Computed values

| compound | symmetry | method | optical absorption per unit volume of a small spherical particle in water between 400 and 700 nm [μm²/μm³] | optical absorption per unit volume of a small spherical particle in water between 700 and 1350 nm [μm²/μm³] |
|---|---|---|---|---|
| monoclinic Cu2Au6Ge | C2/m, #12 | DFT-r2SCAN | 22 | 2.4 |
| tetragonal Sr2NiO3F | I4mm, #107 | r2SCAN+U | 9.5 | 14 |
| cubic Ag3TiSe4 | P-43m, #215 | r2SCAN+rVV10 | 5.7 | 3.9 |
| tetragonal Sc3HfIr4 | I4/mmm, #139 | DFT-r2SCAN | 19 | 5.7 |
| tetragonal Ta2Nb5Pt | I4/mmm, #139 | DFT-r2SCAN | 13 | 3.0 |
| tetragonal Rh9IrZn2 | P4/mmm, #123 | DFT-r2SCAN | 8.9 | 1.8 |
| orthorhombic PtCu5Al6 | Immm, #71 | DFT-r2SCAN | 10 | 3.2 |
| SrScGa2 | P4/mmm | DFT-r2SCAN | 18 | 5.9 |
| cubic Zr6Os7Al16 | Fm-3m, #225 | DFT-r2SCAN | 20 | 5.9 |
| tetragonal SrSc4Pt5 | P4/mmm, #123 | DFT-r2SCAN | 32 | 4.4 |
| Ca6Au5Zn | Immm | DFT-r2SCAN | 42 | 3.8 |
| tetragonal Ni5AlTe2 | I4/mmm, #139 | r2SCAN+rVV10 | 21 | 3.7 |
| orthorhombic La2NiIr2 | Immm, #71 | DFT-r2SCAN | 13 | 4.3 |
| tetragonal BaMgAs2 | I4/mmm, #139 | r2SCAN+rVV10 | 12 | 17 |
| trigonal BaLa2Te3 | P-3m1, #164 | r2SCAN+rVV10 | 11 | 23 |
| orthorhombic LaAc3N4 | Cmmm, #65 | DFT-r2SCAN | 7.5 | 4.6 |
| monoclinic La6GeSe2S3 | C2/m, #12 | r2SCAN+rVV10 | 23 | 19 |
| orthorhombic Ta5B6 | Cmmm, #65 | DFT-r2SCAN | 15 | 5.1 |
| La2CuGe6 | Amm2 | DFT-r2SCAN | 15 | 3.9 |
| trigonal MgIrZnSi | P-3m1, #164 | DFT-r2SCAN | 13 | 5.8 |
| orthorhombic YPd2Si | Pnma, #62 | DFT-r2SCAN | 17 | 5.0 |
| Ca2YZn4Ge4 | Immm | DFT-r2SCAN | 10 | 7.2 |
| tetragonal Sc4Si2N | I4/mmm, #139 | DFT-r2SCAN | 16 | 5.7 |
| tetragonal Sc4RhZn3 | P4/mmm, #123 | DFT-r2SCAN | 19 | 7.9 |